Computed values

Calculations on SnPt6Ta (P4/mmm, tetragonal) (under biaxial strain of -4.5% in the (001) plane) with HSE06 yield a calculated band gap of 0.0 eV.
Calculations on Cu7Si2 (P-3m1, trigonal) (pressure: 12 GPa) with HSE06 yield a calculated band gap of 0.0 eV.
Calculations on Sc2Mg2S3Te2 (P-3m1, trigonal) with HSE06+D3 yield a calculated band gap of 2.4 eV.
With HSE06, we obtain for ZnCoBa2O2S2 (P3m1, trigonal) (under biaxial strain of +1.2% in the (0001) plane) a calculated band gap of 2.8 eV.
With r²SCAN, we obtain for Zn2PdY3 (P4/mmm, tetragonal) a calculated band gap of 0.0 eV.
With HSE06, we obtain for Ag2BeGeS4 (I-42m, tetragonal) a calculated band gap of 1.9 eV.
Calculations on Mo2STe3 (P3m1, trigonal) with HSE06 yield a calculated band gap of 0.0 eV.
With HSE06, we obtain for rhombohedral KO3I (R3m, rhombohedral) a calculated band gap of 3.6 eV. Experimentally, KO3I (P1) has an optical gap of 4.02 eV (single crystal, 298 K, optical absorption edge).
With HSE12s, we obtain for Al3InAsSb3 (P3m1, trigonal) a calculated band gap of 0.9 eV.
Calculations on TiRh5Ni2 (I4/mmm) (on the lattice of MnRh5Ni2) with PBEsol yield a calculated band gap of 0.0 eV.
With PBE0, we obtain for Cu2CdSiS2Se2 (C2) (+2.25% shear strain between [100] and [010]) a calculated band gap of 2.6 eV.
With LDA, we obtain for Al2CuS3I (Cm, monoclinic) a calculated band gap of 1.5 eV.